Computed values

With r2SCAN, we obtain for substitutional Sn on the Si site in SrRhCoSi2 in I-4m2, tetragonal (substituted fraction x = 1/10) a substitutional energy of 1.0 eV.

Calculations on BiAs5Sb2Se4Te8 in Pm, monoclinic with r²SCAN+D3(BJ) yield a formation energy from the elements of -0.1 eV/atom.

Calculations on the (100) surface of LaIr2SnSb in P4/nmm (8.8 Å film) with r²SCAN+SOC yield a vacuum work function of 4.0 eV.

Calculations on Zr4CoRu3Si4 in P-1 with PBEsol (remark: doubtful: it relaxed to a cell whose proportions differ from the given one's by over 8%) yield a formation energy from the elements of -0.9 eV/atom.

Calculations on Mg2Cr2O7 in C2/m, monoclinic with PBEsol yield a G_H of 52.15 GPa, a Hill Young's modulus E_H of 136.9 GPa, a maximum local spin moment of 0.799 μ_B, a ν_H of 0.312, a speed of sound (longitudinal, polycrystalline) of 7.485 km s⁻¹ and a polycrystalline shear wave velocity of 3.910 km s⁻¹.

Calculations on Ta3Ru3GeSi2 in P-62m, hexagonal with AM05 (remark: doubtful: it includes the strain energy of another functional's geometry) yield a formation energy from the elements of -0.6 eV/atom.

With r²SCAN+rVV10, we obtain for the (101) surface of Ta4VMn5 in P4/mmm (5.9 Å film) a vacuum work function of 4.0 eV.

With HISS, we obtain for KSnBr3(100) surface in Cmcm, orthorhombic (4.3 Å slab) an electron affinity of 2.3 eV.

With BLYP, we obtain for Ti3Mo2Cu in P4/mmm, tetragonal a DOS within ~0.4 eV of E_F of 1.134 states/eV per atom.

Calculations on Fr2Se(110) surface in Fm-3m, cubic (6.0 Å slab) with r2SCAN yield a calculated bandgap energy of 1.7 eV.

Calculations on the (100) surface of Zr3CP in Cmcm (3.4 Å film) with r2SCAN yield a surface energy of 2.1 J m⁻².

Calculations on Sn substituting for P in MgMn2P2O8F2 in P-1 (1 in 4) with r2SCAN yield a calculated largest spacing between adjacent energy levels near the Fermi level of 1.136 eV and a calculated electronic gap between occupied and empty levels of 1.136 eV.

Calculations on CrB-type VB(100) surface (4.5 Å slab) with HSE06 yield a DOS within ~0.2 eV of E_F of 0.385 states/eV per atom.

Calculations on Ga substituting for Zn in Ni3ZnC in Pm-3m (1 in 8) with TM (remark: doubtful: it includes the strain energy of another functional's geometry) yield a substitutional energy of -0.4 eV.

Calculations on Cu substituting for Ga in Ba2GaAl in R3m (1 in 7) with HSE06 yield a DOS within ~0.4 eV of E_F of 0.686 states/eV per atom.

With PBEsol, we obtain for the (110) surface of LaYGa2 in P4/mmm (20.5 Å film) a vacuum work function of 3.2 eV.

With r²SCAN+D3(BJ), we obtain for CaNbBi2O8 in Cmmm a DOS within ~0.4 eV of E_F of 0.154 states/eV per atom.

Calculations on substitutional Ge on the Ga site in full-Heusler CrCo2Ga (substituted fraction x = 1/8) with PBEsol yield a DOS within ~0.4 eV of E_F of 0.932 states/eV per atom, a spin polarization near E_F of 83.10 %, a total magnetization of the cell of 25.06 μ_B and a maximum local spin moment of 1.596 μ_B.

Calculations on ScAlTa2O8 in P1 with PBEsol yield a volume of 10 A^3/atom.

Calculations on CaYO2Cl(010) surface in C2/m, monoclinic (7.9 Å slab) with LDA yield an ionisation energy of 5.6 eV.

With r²SCAN+rVV10, we obtain for a 2D slab of Ag2CrBr6 in R-3, rhombohedral (1-layer-thick film) a vacuum work function of 6.5 eV.

Calculations on a sheet of LaTe2S in Cmcm (1 layer) with rVV10 (remark: doubtful) yield a vacuum work function of 5.0 eV.

Calculations on Ti substituting for Hf in HfPd3 in Pm-3m (1 in 8) with LDA (remark: doubtful: the average over energy may be far from the value at the Fermi level itself, and can even change the other way) yield a DOS within ~0.4 eV of E_F of 0.398 states/eV per atom.

With LDA, we obtain for MgRhCoSi in F-43m (remark: doubtful: it includes the strain energy of another functional's geometry) a formation energy from the elements of -0.6 eV/atom.